Simulation summary

Ru(0001), with a quarter layer of O in hcp hollows (2×2), tricarbonyl(trimethylenemethane)ruthenium adsorbed on a full inhibitor layer of (dimethylamino)trimethylsilane (bound by SiMe3(NMe2) → SiC3H9* + C2H6N*; 1.1 per nm²), 1.76 nm² cell / transition-state theory on r2SCAN+rVV10 (remark: not checked against measurements; the inhibitors move aside, over an unknown barrier; with estimated vibrations) / molecular desorption activation energy from the local Arrhenius slope at 250 °C: 2.21 eV / log10 of the attempt frequency for molecular desorption in s⁻¹ at 250 °C: 20.7 / log10 of the rate constant for non-dissociative desorption in s⁻¹ at 150 °C: -5.7 / log10 of the rate constant for non-dissociative desorption in s⁻¹ at 250 °C: -0.6 / log10 of the rate constant for non-dissociative desorption in s⁻¹ at 350 °C: 2.8
native oxide of molybdenum, modeled as amorphous MoO3 with 4.1 OH per nm², MoCl5 adsorbed on a full inhibitor layer of acetic acid (bound by AcOH + OH* → C2H3O2* + H2O; 4.1 per nm²), 1.46 nm² surface unit cell / transition-state theory on rev-vdW-DF2//r2SCAN+rVV10 (remark: not checked against measurements; a structure isn't fully relaxed; one patch of a glass that a learned potential made; the reference layer relaxed to a lower form; with estimated vibrations) / molecular desorption activation energy from the local Arrhenius slope at 400 °C: 0.83 eV / log10 of the rate constant for non-dissociative desorption in s⁻¹ at 250 °C: 9.3 / log10 of the rate constant for non-dissociative desorption in s⁻¹ at 400 °C: 11.2 / log10 of the rate constant for non-dissociative desorption in s⁻¹ at 550 °C: 12.3
bare NiSi(010), in the setting Pnma, whose b is the shortest axis, MoO2Cl2 adsorbed on a full inhibitor layer of aniline (bound by aniline → C6H6N* + H*; 2.7 per nm²), 1.13 nm² cell / transition-state theory on optB88-vdW//r2SCAN+rVV10 (remark: not checked against measurements; the slab has a lower form; with estimated vibrations) / molecular desorption activation energy from the local Arrhenius slope at 400 °C: 2.63 eV / log10 of the rate constant for non-dissociative desorption in s⁻¹ at 250 °C: -7.2 / log10 of the rate constant for non-dissociative desorption in s⁻¹ at 400 °C: -1.5 / log10 of the rate constant for non-dissociative desorption in s⁻¹ at 550 °C: 2.1
a-SiO2 (4.1 OH/nm²), tris(methylcyclopentadienyl)yttrium adsorbed, 1.45 nm² surface unit cell / transition-state theory on ωB97M-V//r2SCAN+rVV10 (remark: not checked against measurements; one patch of a glass that a learned potential made; the slab has a lower form) / molecular desorption activation energy from the local Arrhenius slope at 250 °C: 1.41 eV / log10 of the rate constant for non-dissociative desorption in s⁻¹ at 150 °C: 2.6 / log10 of the rate constant for non-dissociative desorption in s⁻¹ at 250 °C: 5.8 / log10 of the rate constant for non-dissociative desorption in s⁻¹ at 350 °C: 8.0 / log10 of the rate constant for non-dissociative desorption in s⁻¹ at 450 °C: 9.6
W(110) (clean surface), MoCl5 adsorbed on a full inhibitor layer of butylsilane (bound by SiH3(nBu) → SiC4H11* + ½ H2; 4.7 per nm²), less one molecule per cell,, 1.48 nm² surface unit cell / transition-state theory on r2SCAN+rVV10 (remark: not checked against measurements; the adsorbed precursor is ionized, so this holds only at about one per cell; the reference layer relaxed to a lower form; with estimated vibrations) / molecular desorption activation energy from the local Arrhenius slope at 400 °C: 1.85 eV / log10 of the attempt frequency for molecular desorption in s⁻¹ at 400 °C: 16.8 / log10 of the rate constant for non-dissociative desorption in s⁻¹ at 250 °C: -1.0 / log10 of the rate constant for non-dissociative desorption in s⁻¹ at 400 °C: 3.0 / log10 of the rate constant for non-dissociative desorption in s⁻¹ at 550 °C: 5.5
a-HfO2 (6.7 OH/nm²), (cyclopentadienyl)tris(dimethylamido)hafnium adsorbed on a full inhibitor layer of 1,2,4-triazole (bound by triazole + OH* → C2H2N3* + H2O; 4.2 per nm²), less one molecule per cell,, 1.19 nm² surface unit cell / transition-state theory on ωB97M-V//r2SCAN+rVV10 (remark: not checked against measurements; one patch of a glass that a learned potential made; with estimated vibrations) / molecular desorption activation energy from the local Arrhenius slope at 250 °C: 0.98 eV / log10 of the rate constant for non-dissociative desorption in s⁻¹ at 150 °C: 7.4 / log10 of the rate constant for non-dissociative desorption in s⁻¹ at 250 °C: 9.6 / log10 of the rate constant for non-dissociative desorption in s⁻¹ at 350 °C: 11.1
amorphous Al2O3 with 7.2 OH per nm², bis(acetylacetonato)dioxomolybdenum adsorbed on a full inhibitor layer of aniline (bound by aniline + OH* → C6H6N* + H2O; 4.5 per nm²), 1.11 nm² cell / transition-state theory on HSE06-D3(BJ)//r2SCAN+rVV10 (remark: not checked against measurements; crowded by its periodic images; one patch of a glass that a learned potential made; the slab has a lower form; with estimated vibrations) / molecular desorption activation energy from the local Arrhenius slope at 250 °C: 0.80 eV / log10 of the rate constant for non-dissociative desorption in s⁻¹ at 150 °C: 9.0 / log10 of the rate constant for non-dissociative desorption in s⁻¹ at 250 °C: 10.9 / log10 of the rate constant for non-dissociative desorption in s⁻¹ at 350 °C: 12.1
clean (100) surface of TiN, Mo(CO)6 adsorbed on a full inhibitor layer of bis(dimethylamino)dimethylsilane (bound by SiMe2(NMe2)2 → SiC4H12N* + C2H6N*; 1.1 per nm²), 1.78 nm² surface unit cell / transition-state theory on r2SCAN+rVV10 (remark: not checked against measurements; with estimated vibrations) / molecular desorption activation energy from the local Arrhenius slope at 250 °C: 0.72 eV / log10 of the attempt frequency for molecular desorption in s⁻¹ at 250 °C: 19.7 / log10 of the rate constant for non-dissociative desorption in s⁻¹ at 150 °C: 11.1 / log10 of the rate constant for non-dissociative desorption in s⁻¹ at 250 °C: 12.8
amorphous Si3N4 with 4.3 F and 4.3 NH per nm², bis(ethylcyclopentadienyl)ruthenium adsorbed, 1.16 nm² cell / transition-state theory on optB88-vdW//r2SCAN+rVV10 (remark: not checked against measurements; crowded by its periodic images; one patch of a glass that a learned potential made; the slab has a lower form) / molecular desorption activation energy from the local Arrhenius slope at 250 °C: 0.97 eV / log10 of the rate constant for non-dissociative desorption in s⁻¹ at 150 °C: 5.8 / log10 of the rate constant for non-dissociative desorption in s⁻¹ at 250 °C: 8.0 / log10 of the rate constant for non-dissociative desorption in s⁻¹ at 350 °C: 9.5 / log10 of the rate constant for non-dissociative desorption in s⁻¹ at 450 °C: 10.6
hydroxylated monoclinic ZrO2(-111), with 4.5 bridging OH per nm², carrying the product of Ru(dmbd)(CO)3 → Ru(dmbd)(CO)2* + CO, H2 adsorbed, 1.33 nm² surface unit cell / transition-state theory on HSE06-D3(BJ)//r2SCAN+rVV10 (remark: not checked against measurements) / molecular desorption activation energy from the local Arrhenius slope at 250 °C: 0.11 eV / log10 of the rate constant for non-dissociative desorption in s⁻¹ at 150 °C: 12.6 / log10 of the rate constant for non-dissociative desorption in s⁻¹ at 250 °C: 12.9 / log10 of the rate constant for non-dissociative desorption in s⁻¹ at 350 °C: 13.1 / log10 of the rate constant for non-dissociative desorption in s⁻¹ at 450 °C: 13.2
Cu(111) (clean surface), bis(cyclopentadienyl)dimethylhafnium adsorbed on a full inhibitor layer of acetylacetone (enol) (bound by Hacac → C5H7O2* + ½ H2; 2.7 per nm²), less one molecule per cell,, 1.48 nm² surface unit cell / transition-state theory on optB88-vdW//r2SCAN+rVV10 (remark: not checked against measurements; with estimated vibrations) / molecular desorption activation energy from the local Arrhenius slope at 250 °C: 1.03 eV / log10 of the rate constant for non-dissociative desorption in s⁻¹ at 150 °C: 5.5 / log10 of the rate constant for non-dissociative desorption in s⁻¹ at 250 °C: 7.9 / log10 of the rate constant for non-dissociative desorption in s⁻¹ at 350 °C: 9.5
Si(100)(2×1) saturated with one NH2/H pair per dimer (all NH2 on one side of the row), tetrakis(dimethylamido)hafnium adsorbed on a full inhibitor layer of butanethiol (bound by BuSH + NH2* → C4H9S* + NH3; 3.4 per nm²), less one molecule per cell,, 1.18 nm² surface unit cell / transition-state theory on optB88-vdW//r2SCAN+rVV10 (remark: not checked against measurements; with estimated vibrations) / molecular desorption activation energy from the local Arrhenius slope at 250 °C: 1.04 eV / log10 of the rate constant for non-dissociative desorption in s⁻¹ at 150 °C: 6.6 / log10 of the rate constant for non-dissociative desorption in s⁻¹ at 250 °C: 9.0 / log10 of the rate constant for non-dissociative desorption in s⁻¹ at 350 °C: 10.6
bare cubic TaN(100), distorted, (2,4-dimethylpentadienyl)(ethylcyclopentadienyl)ruthenium adsorbed, 1.54 nm² cell / transition-state theory on r2SCAN+rVV10 (remark: not checked against measurements; crowded by its periodic images; its electronic state is in doubt; the adsorbed molecule has a nearly broken bond; the ideal slab's distortion is peculiar to this cell) / molecular desorption activation energy from the local Arrhenius slope at 250 °C: 3.46 eV / log10 of the attempt frequency for molecular desorption in s⁻¹ at 250 °C: 20.2 / log10 of the rate constant for non-dissociative desorption in s⁻¹ at 150 °C: -21.0 / log10 of the rate constant for non-dissociative desorption in s⁻¹ at 250 °C: -13.1 / log10 of the rate constant for non-dissociative desorption in s⁻¹ at 350 °C: -7.8 / log10 of the rate constant for non-dissociative desorption in s⁻¹ at 450 °C: -4.0
Rh(111) (clean surface), MoO2Cl2 adsorbed on a full inhibitor layer of (dimethylamino)trimethylsilane (bound by SiMe3(NMe2) → SiC5H14N* + ½ H2; 2.0 per nm²), less one molecule per cell,, 0.99 nm² surface unit cell / transition-state theory on r2SCAN+rVV10 (remark: not checked against measurements; r2SCAN+rVV10's magnetism here may be an artefact; with estimated vibrations) / molecular desorption activation energy from the local Arrhenius slope at 400 °C: 2.66 eV / log10 of the attempt frequency for molecular desorption in s⁻¹ at 400 °C: 17.1 / log10 of the rate constant for non-dissociative desorption in s⁻¹ at 250 °C: -8.6 / log10 of the rate constant for non-dissociative desorption in s⁻¹ at 400 °C: -2.8 / log10 of the rate constant for non-dissociative desorption in s⁻¹ at 550 °C: 0.8
Mo(110) (clean surface), MoCl5 adsorbed on a full inhibitor layer of butyltrihydroxysilane (bound by Si(nBu)(OH)3 → SiC4H11O3* + ½ H2; 5.2 per nm²), 1.54 nm² surface unit cell / transition-state theory on optB88-vdW//r2SCAN+rVV10 (remark: not checked against measurements; each molecule is taken to wait as the bound ion; the adsorbed precursor is ionized, so this holds only at about one per cell; the reference layer relaxed to a lower form; with estimated vibrations) / molecular desorption activation energy from the local Arrhenius slope at 400 °C: 1.50 eV / log10 of the rate constant for non-dissociative desorption in s⁻¹ at 250 °C: 2.4 / log10 of the rate constant for non-dissociative desorption in s⁻¹ at 400 °C: 5.6 / log10 of the rate constant for non-dissociative desorption in s⁻¹ at 550 °C: 7.6
4H-SiC(0001), with one H on each top Si atom, (1-ethyl-1,4-cyclohexadiene)(ethylbenzene)ruthenium adsorbed, 0.98 nm² cell / transition-state theory on HSE06-D3(BJ)//r2SCAN+rVV10 (remark: not checked against measurements; crowded by its periodic images; on the hexagonally stacked one of this polytype's two terraces) / molecular desorption activation energy from the local Arrhenius slope at 250 °C: 0.83 eV / log10 of the rate constant for non-dissociative desorption in s⁻¹ at 150 °C: 7.9 / log10 of the rate constant for non-dissociative desorption in s⁻¹ at 250 °C: 9.8 / log10 of the rate constant for non-dissociative desorption in s⁻¹ at 350 °C: 11.1 / log10 of the rate constant for non-dissociative desorption in s⁻¹ at 450 °C: 12.0
disordered RuO2 layer on Ru(0001), with 3.8 OH per nm² (a model of ruthenium's native oxide), MoCl5 adsorbed on a full inhibitor layer of acetylacetone (enol) (bound by Hacac + OH* → C5H7O2* + H2O; 2.5 per nm²), 1.57 nm² cell / transition-state theory on rev-vdW-DF2//r2SCAN+rVV10 (remark: not checked against measurements; its electronic state is in doubt; one patch of a glass that a learned potential made; with estimated vibrations) / molecular desorption activation energy from the local Arrhenius slope at 400 °C: 1.52 eV / log10 of the rate constant for non-dissociative desorption in s⁻¹ at 250 °C: 4.4 / log10 of the rate constant for non-dissociative desorption in s⁻¹ at 400 °C: 7.7 / log10 of the rate constant for non-dissociative desorption in s⁻¹ at 550 °C: 9.7